Computed values

Q: What does PBEsol give for ZnTlGaO4 (No. 160)?
A: The computed direct band gap is 0.419 eV.

Task: estimate the PBEsol result for a slab model of the (100) surface of ThPd2Si2 (about 10 Å thick, with Fe for the outermost Pd).
Answer: work function φ 4.30 eV

Q: What does optB86b-vdW give for La_Zr in ZrO2 (No. 68) (under +1.5% of biaxial strain in the (110) plane, 1 in 8)?
A: The net spin magnetization integrated over the cell is 1 μB and the largest local spin magnetic moment μ_spin is 0.082 μB.

Task: estimate the PBE result for a sheet of SnGeSeO3 (remark: doubtful: the cell and its end members may not have kept one structure).
Answer: enthalpy of mixing from the two-dimensional end members SnGeO4 and SnGeSe4 of the same structure type 79.90 meV/atom

Q: What does MACE-MPA-0 (machine-learned potential) give for Mo3InSe3 (No. 176)?
A: The formation energy is -0.45 eV atom⁻¹.

Q: What does PBE+D3 give for Zn2AsBr (No. 160)?
A: The computed VBM–CBM gap is 0.00 eV.

Task: estimate the PBE result for the Ti2HfCN2(010) surface (No. 71) (4.4 Å film).
Answer: computed VBM–CBM gap 0.00 eV

Task: estimate the LDA result for a neutral Bi-on-Sb antisite in a sheet of Bi4Sb2Te9 (30-atom cell, from the pure elements) (remark: doubtful: it includes the strain energy of another functional's geometry).
Answer: E_f -0.23 eV